First-principles data

formula	symmetry	system	functional	remark	result
RbTiSe2	C2/c	-	HSE06 hybrid DFT	-	shortest distance between two atoms 2.450 Å
Hf6PtSe2(10-10) surface	P-62m	thickness t = 12.8 Å	r2SCAN meta-GGA	-	surface energy 1.2 J/m²
InMoO4F	C2/m	P dopant on an O site (site 3 of 3), 1 of 16 replaced	DFT (PBEsol)	-	theoretical gap between filled and empty levels 0.861 eV
PdNi7GeSi7	Pm	neutral Si monovacancy (site 3 of 7), supercell size: 32 atoms	DFT (PBEsol)	-	density of states within about 0.4 eV of the Fermi level 0.308 states/eV per atom
Ag2Rh2Pt5	Imm2	-	HSE06 hybrid DFT	-	density of states within about 0.4 eV of the Fermi level 0.908 states/eV per atom; energy of mixing from Rh4Pt5 and Ag4Pt5 in the I4/mmm structure 89.24 meV/atom
Rb2CrCl4	I4/mmm	-	vdW-DF-cx	-	net moment 0.6 μB per atom
Ag3VTe4	Pmn21	I substituting for Te (site 3 of 3), 1 in 16	PBEsol+DMFT	-	largest lasting moment of a d shell in the paramagnet 1.875 μB; largest instantaneous moment of a d shell 2.548 μB
RaSnF6(11-20) surface	R-3	thickness t = 3.8 Å	HISS+SOC	-	electron affinity 2.6 eV
SnClBr	Pnma	neutral Br monovacancy, 24-atom supercell, referenced to the pure elements	MACE-MPA-0 (machine-learned potential)	doubtful: it includes the strain energy of another functional's geometry	defect formation energy 2.4 eV
Si4CGe3(100) surface	I-42m	thickness t = 13.1 Å	DFT (PBEsol)	-	electron affinity 4.7 eV
Ni2Sn	P63/mmc	-	DFT (PBEsol)	-	density of states within about 0.2 eV of the Fermi level 0.617 states/eV per atom; shear modulus (Hill average) 42.68 GPa; Young's modulus (Hill average) 118.2 GPa; elastic constant C11 256.6 GPa; elastic constant C12 194.0 GPa; elastic constant C13 80.80 GPa
TaWRu6	P4/mmm	-	optB86b-vdW	-	density of states within about 0.4 eV of the Fermi level 1.033 states/eV per atom
In2Al6As3Sb5	R3m	neutral Sb monovacancy (site 4 of 5), supercell size: 48 atoms	DFT-LDA	doubtful	net spin moment of the cell 0.000 μB; largest spin moment on one atom 0.000 μB
RbK2TeH	P4/mmm	As substituting for Te, 1 in 8	revPBE0	doubtful	theoretical widest gap near the Fermi level 2.006 eV
CsY2Br7	Cmmm	-	HSE06 hybrid DFT	-	energy of formation -2.1 eV per atom
K2HF	R-3m	-	r2SCAN meta-GGA	-	theoretical widest gap near the Fermi level 4.038 eV; theoretical gap between filled and empty levels 4.038 eV
La4PtNiPd2	Pmm2	-	SOGGA	-	volume 23 Å³ per atom
ScIn7N8	C2/m	neutral Sc-on-In antisite (site 3 of 4), 32-atom cell, from the pure elements	r2SCAN meta-GGA	-	defect formation energy -4.2 eV
CrB-type ZrSi	-	Sn dopant on a Si site, 1 of 12 replaced	optB88-vdW	-	density of states within about 0.4 eV of the Fermi level 0.367 states/eV per atom
SrLaPd2As2	P-3m1	Na dopant on a Sr site, 1 of 4 replaced	r2SCAN meta-GGA	-	substitution energy 2.0 eV
ordered PbSe0.4Te0.6(100) surface	Immm	thickness t = 6.7 Å	r2SCAN meta-GGA	doubtful: the cells may differ in a second way, such as a distortion that only some of them made, so their differences needn't come from the stated change	ionization potential 4.7 eV
LiMgBN2(100) surface	I-4m2	thickness t = 15.1 Å	DFT (PBEsol)	-	ionization potential 4.8 eV
HfAsO4F	C2/m	-	HSE06 hybrid DFT	-	theoretical widest gap near the Fermi level 6.836 eV; theoretical gap between filled and empty levels 6.836 eV
ZrNbB2	C2	Ga dopant on a B site (9-fold site), 1 of 14 replaced	r2SCAN+SOC	-	density of states within about 0.4 eV of the Fermi level 0.375 states/eV per atom
1:2 ordered perovskite Ba3CaTa2O9	-	S dopant on an O site (next to 1 Ta), dopant: S, 11.1%	HSE06 hybrid DFT	-	theoretical widest gap near the Fermi level 3.757 eV; theoretical gap between filled and empty levels 3.757 eV
Ru8CoRhNi6	Cm	-	DFT (PBEsol)	-	net moment 0.1 μB per atom
MgHg2S3(010) surface	Imm2	thickness t = 6.1 Å	HSE06 hybrid DFT	-	electron affinity 4.1 eV
Mo2VSnS8	Imm2	-	DFT-LDA	-	density of states within about 0.4 eV of the Fermi level 0.326 states/eV per atom; spin polarisation near the Fermi level 10.72 %; largest spin moment on one atom 0.695 μB
In4Al3P7	R3m	neutral interstitial O, 42-atom supercell, referenced to the pure elements	DFT-LDA	doubtful: it includes the strain energy of another functional's geometry	defect formation energy -2.9 eV
Ca6NiAs2	P-62m	-	DFT (PBEsol)	-	density of states within about 0.4 eV of the Fermi level 0.542 states/eV per atom
SrCu3	C2/m	-	r2SCAN meta-GGA	-	lattice constant a 9.255 Å; lattice constant b 5.343 Å; lattice constant c 8.979 Å
La2RhPtP2	P-6m2	-	SevenNet-l3i5 (machine-learned potential)	-	lowest optical phonon at the zone centre (negative if imaginary) 55.44 cm⁻¹